Calculated properties

Task: estimate the r2SCAN meta-GGA result for Ti substituting for Al at the Σ5 (310)[001] symmetric tilt grain boundary in RuAl with the CsCl structure (substituting for Al 2.5 Å from the boundary plane, one solute atom per 0.84 nm²) (remark: not checked against measurements).
Answer: segregation energy relative to a substitutional site in bulk RuAl (negative = favorable segregation) 0.52 eV